Simulation summary

* transition state of the gas-phase reaction CoCp(CO) + HOSiH2OSiH2OH → CoH(OSiH2OSiH2OH)Cp(CO), triplet path; second reactant: a molecular model of a pair of neighbouring silanols; surface modeled: silica: ωB97X-D3(BJ) H-O distance (breaking bond) 1.66 Å, H-O Mayer bond order (breaking bond) 0.11, Co-H distance (forming bond) 1.46 Å, Co-H Mayer bond order (forming bond) 0.70, Co-O distance (forming bond) 2.06 Å, Co-O Mayer bond order (forming bond) 0.51
* H at an interstitial site in low-density amorphous InGaZnO$_{4}$, ρ = 5.24 g cm⁻³: HSE06 (relaxed in HSE06) (remark: a learned potential made the glass; not checked against measurements; some of its traps are shallow in r2SCAN, and may ionise in a larger cell) standard deviation over sites of the energy as a hydroxyl beside two trapped electrons less that as a hydride (charge -1) 0.38 eV
* the gas-phase dissociative electron attachment e⁻ + IrBr(CO)2 → IrBr(CO)⁻ + CO: PBE0-D3(BJ)//ωB97X-D3(BJ) (remark: not checked against measurements) thermochemical threshold energy at 0 K -0.52 eV
* pristine Mo(110), Hf atom (bonded to 4 Br, and to 4 Mo of the surface) of intact adsorbed HfBr4, surface concentration Γ = 0.89 nm⁻²: PBEsol ΔSCF on r²SCAN+rVV10 geometries (remark: its lab check passed, but had no case like this; partly dissociated, with a bond stretched by over 18%; its calibration, in a metal, may not carry over; less sure for a transition metal in a compound) core-level Hf 4f7/2 binding energy (from the Fermi level, calibrated to one measured line) 15.10 eV
* β-Ga$_{2}$O$_{3}$ (C2/m), silver substitutional on gallium, Ga site type: 6 × O at mean 2.00 Å, spin polarization 2 μB at q = 0 and 1 μB at q = -1: DD-r²SCAN (remark: the host also self-traps holes; such barriers missed their lab check, and real ones can be far lower) classical capture barrier from the configuration-coordinate curves (hole capture at charge -1) 1.15 eV, Marcus capture barrier (hole capture at charge -1) 0.80 eV
* polar orthorhombic Hf$_{0.75}$Zr$_{0.25}$O$_{2}$ (space group Pca2₁), zero stress, single Hf$_{24}$Zr$_{8}$O$_{64}$ SQS, homogeneous polarization switching via the tetragonal phase: r2SCAN meta-GGA (remark: not checked against measurements) switching barrier 72.5 meV per formula unit, spontaneous polarization (half the charge switched along c) 52.1 μC/cm²
* amorphous In-Ga-Zn-O (In:Ga:Zn = 2:1:2), O atom (bonded to 2 In, 1 Ga and 1 Zn; 3.00 Å from the defect) at an O vacancy holding two H (charge +2; as one H on metal and a hydroxyl; the missing O was bonded to 3 In and 1 Ga; nearest metals Ga at 1.8 Å, In at 2.3 Å, In at 2.5 Å, In at 2.5 Å and Ga at 3.6 Å): HSE06 on r²SCAN geometries (remark: such values missed their lab check; a learned potential made the glass) quadrupole coupling C_Q of ¹⁷O 2.61 MHz
* a-InGaO (In:Ga = 3:1), O atom (bonded to 3 In and 1 Ga at 2.01 to 2.28 Å), defect-free, melt-quenched sample 4: LAK on r²SCAN geometries (remark: such values missed their lab check; a learned potential made the glass) quadrupole coupling C_Q of ¹⁷O 3.15 MHz
* reaction iPr-amd* + HI* → HiPr-amd* + I* on Cu(111), HiPr-amd: N,N'-diisopropylacetamidine, iPr-amd: N,N'-diisopropylacetamidinate: r²SCAN+rVV10//rev-vdW-DF2 (remark: the same calculation in rev-vdW-DF2 missed its lab check; probably too high; no saddle, as the path falls straight to the products) energy of the proposed path's top above the separately adsorbed reactants 0.00 eV
* the gas-phase dissociative ionization e⁻ + BMe(OH2) → BMe + H2O⁺ + 2 e⁻: r²SCAN-D4//ωB97X-D3(BJ) (remark: not checked against measurements) thermochemical threshold energy at 0 K 12.56 eV
* bare Ru(0001) surface, reaction Ru(PhEt)(Et-chd) → Ru(PhEt)* + Et-chd* (Ru(PhEt)(Et-chd) = (1-ethyl-1,4-cyclohexadiene)(ethylbenzene)ruthenium) at a full inhibitor layer of trimethoxy(propyl)silane (bound by Si(nPr)(OMe)3 → SiC6H15O3* + ½ H2; 1.9 per nm²), A = 1.57 nm² per cell: rev-vdW-DF2//r²SCAN+rVV10 (remark: not checked against measurements; a spectator ligand has slipped on or left its metal; the inhibitors move aside, over an unknown barrier) reaction energy (from the separated reactants to the adsorbed products) 0.46 eV
* C vacancy near the interface of SiO2 on 4H-SiC(11-20), in 4H-SiC, d = 2.2 Å from interface 2, site CN = 4 (Si): HSE06 hybrid DFT (remark: one site in one model; the defect moves or rebonds away from this site; a charge may be bound only by the small cell; this method missed its lab check) effective correlation energy U (charge 0) 1.81 eV, effective correlation energy U (charge -1) -0.37 eV
* amorphous In-Ga-Zn oxide (In:Ga:Zn = 1:1:2), Zn atom (bonded to 4 O; 4.00 Å from the defect) at an O vacancy (charge 0; the missing O was bonded to 1 Ga and 3 Zn; nearest metals Ga at 1.4 Å, Zn at 1.7 Å, Zn at 2.0 Å, Zn at 2.2 Å and In at 2.9 Å): r2SCAN meta-GGA (remark: such values missed their lab check; a learned potential made the glass) quadrupole coupling C_Q of ⁶⁷Zn 22.1 MHz, field-gradient asymmetry η 0.59
* bare MgO(100), etch step Br2(g) → Br (on 1 Mg) + Br (on 1 O) (Br2 breaking its Br-Br bond), 1.41 nm² cell: rev-vdW-DF2//r²SCAN+rVV10 (remark: not checked against measurements) adsorption energy before reaction (negative if bound) -0.84 eV
* a-InGaO (In:Ga = 1:2), In atom (bonded to 5 O; 3.44 Å from the defect) at an O vacancy (charge +2; the missing O was bonded to 1 In and 2 Ga; nearest metals In at 1.9 Å, Ga at 2.0 Å, Ga at 2.1 Å, In at 3.3 Å and In at 3.4 Å): HSE06 on r²SCAN geometries (remark: such values missed their lab check, which had only other elements; a learned potential made the glass; includes a lasting rearrangement of the glass) quadrupole coupling C_Q of ¹¹⁵In -224 MHz
* gas-phase reaction Ru(C6H6)(tmm) → Ru(C6H6) + tmm, tmm: trimethylenemethane: CCSD(T)//PBE0-D3(BJ) (remark: not checked against measurements; a species has a lower, rearranged form) reaction enthalpy at 298 K 524.4 kJ/mol
* Mo$_{3}$Al (Pm$\bar{3}$n), oxygen interstitial defect, p(H$_{2}$O) = p(H$_{2}$) = 1 bar, assuming no compound formation: r²SCAN+rVV10 on rescaled r²SCAN geometries (remark: not checked against measurements) log10 of the solubility in O atoms per host atom (100 °C) -31.4, log10 of the solubility in O atoms per host atom (400 °C) -18.1, log10 of the solubility in O atoms per host atom (800 °C) -11.7
* a-InZnO (In:Zn = 5:1), O atom (bonded to 4 In at 2.12 to 2.27 Å), defect-free, melt-quenched sample 2: r2SCAN meta-GGA (remark: such values missed their lab check; a learned potential made the glass) quadrupole coupling C_Q of ¹⁷O -2.18 MHz, field-gradient asymmetry η 0.52
* α-cristobalite SiO2(101) with 4.9 NH2 per nm², full inhibitor layer of butanethiol (bound by BuSH + NH2* → C4H9S* + NH3), 1.63 nm² cell, 4.9 molecules per nm²: ωB97M-V//r²SCAN+rVV10 (remark: r2SCAN+rVV10 missed its lab check on layers' densities and losses; the slab has a lower form; this layer may not form) mean reaction energy per molecule -0.26 eV, reaction energy of putting back the most weakly held molecule -0.37 eV
* dissociation step SiH$_{3}$SiH$_{2}$(a) → SiH$_{3}$(a) + SiH$_{2}$(a) on the Si-terminated (10$\bar{1}$1) slab of hexagonal MoSi$_{2}$: optB88-vdW//rev-vdW-DF2 (remark: not checked against measurements; a bond is so stretched that an adsorbate may be little more than its pieces) reaction energy (each species adsorbed separately) -0.51 eV
* ZnTe (F$\bar{4}$3m), antiphase boundary with (110) as its boundary plane, after in-plane rigid-body translation from the ideal structure, free electron concentration 2×10²⁰ cm⁻³: HSE06 on r²SCAN geometries (remark: not checked against measurements; the cell has little or no gap) fault energy 1173 mJ/m²
* oxygen-vacancy–fluorine complex near the interface of an amorphous HfO$_{2}$ film on amorphous InGaZn$_{4}$O$_{7}$, in the amorphous InGaZn$_{4}$O$_{7}$, 1.8 Å away from interface 1: r2SCAN meta-GGA (remark: one site in one model; a lower structure may be missing; not checked against measurements) binding energy (positive if bound) relative to interstitial F 6.1 Å into the amorphous InGaZn4O7 (Fermi level at the VBM of amorphous InGaZn4O7) 0.97 eV, binding energy (positive if bound) relative to interstitial F 6.1 Å into the amorphous InGaZn4O7 (Fermi level at mid-gap of amorphous InGaZn4O7) 0.97 eV, binding energy (positive if bound) relative to interstitial F 6.1 Å into the amorphous InGaZn4O7 (Fermi level at the CBM of amorphous InGaZn4O7) 0.97 eV
* amorphous In-Ga-Zn oxide (In:Ga:Zn = 2:1:1), O atom (neighbours Ga at 1.84 Å (which has 4 O), Zn at 1.92 Å (4 O), In at 2.17 Å (6 O), In at 2.59 Å (5 O); 2.63 Å from the defect) at an O vacancy (charge 0; the missing O was bonded to 2 In and 1 Ga; nearest metals In at 1.6 Å, In at 1.8 Å, In at 2.7 Å, Ga at 2.8 Å and Ga at 3.4 Å), 1 eV broadening, energy scale calibrated to ZnO's measured peak: LAK with a full core hole on r²SCAN geometries (remark: such values missed their lab check; a learned potential made the glass) onset of the O K-edge absorption (where the cross-section reaches 0.25 Mb) 531.66 eV, centroid of the O K-edge absorption (over 528 to 548 eV) 538.59 eV, peak energy of the O K-edge absorption (1st of 3 peaks) 533.5 eV, peak energy of the O K-edge absorption (2nd of 3 peaks) 535.8 eV, peak energy of the O K-edge absorption (3rd of 3 peaks) 543.4 eV
* aqueous half-reaction [Ni(OH)3(H2O)3] + e⁻ ⇌ [Ni(OH)3(H2O)3]⁻: PBE0-D3(BJ)/SMD//B3LYP-D4 with 12 explicit outer waters (remark: the method's mean absolute error on like measurements is 0.19 V) standard reduction potential vs SHE 1.47 V